At the PET-MAD-S 1.6 (machine-learned potential) level, La8Si7Ge in No. 8 shows an isotropic aggregate VS of 2.316 km s⁻¹ and a Debye temperature from elastic constants of 260.6 K.

According to PET-OMat-S (machine-learned potential), Pd2Cu7AlSn2 in Imm2 has an isotropic aggregate VS of 1.835 km s⁻¹ and a Debye temperature from elastic constants of 254.2 K.

According to PET-OMat-S (machine-learned potential), GdPd2GaSi2 in No. 65 has an isotropic aggregate VS of 2.530 km s⁻¹ and a Debye temperature from elastic constants of 326.5 K.

According to PET-OMat-S (machine-learned potential), ZrTi2Ni4Si4 in No. 71 has an isotropic aggregate VS of 3.999 km s⁻¹ and a Debye temperature from elastic constants of 557.1 K.

According to PET-OMAD-S (machine-learned potential), Mg4TeS3 in No. 8 has an isotropic aggregate VS of 2.367 km s⁻¹ and a Debye temperature from elastic constants of 271.6 K.

At the GGA-PBEsol level, Ba2CP2Br2 in No. 12 shows an isotropic aggregate VS of 1.319 km s⁻¹ and a Debye temperature from elastic constants of 140.1 K.

According to MACE-MPA-0 (machine-learned potential), Ca3Nb3Ir6Al2Zn in F222 has an isotropic aggregate VS of 1.859 km s⁻¹ and a Debye temperature from elastic constants of 231.6 K.

At the PET-MAD-S 1.6 (machine-learned potential) level, La2Ta4Si3GeC2 in No. 107 shows an isotropic aggregate VS of 2.996 km s⁻¹ and a Debye temperature from elastic constants of 381.1 K.

At the PET-OMat-S (machine-learned potential) level, Zn3Si2GeC3S3 in No. 157 shows an isotropic aggregate VS of 4.122 km s⁻¹ and a Debye temperature from elastic constants of 555.9 K.

According to EAM (force field), Ti6CoNi2Pd3 in No. 65 (remark: doubtful: it relaxed to a cell whose proportions differ from the given one's by over 8%) has an isotropic aggregate VS of 2.097 km s⁻¹ and a Debye temperature from elastic constants of 283.4 K.

According to SevenNet-0 (machine-learned potential), Li4Ba4Bi3Sb in No. 107 has an isotropic aggregate VS of 1.662 km s⁻¹ and a Debye temperature from elastic constants of 173.5 K.

According to SevenNet-l3i5 (machine-learned potential), KRbSe2O8F2 in No. 1 has an isotropic aggregate VS of 1.341 km s⁻¹ and a Debye temperature from elastic constants of 170.6 K.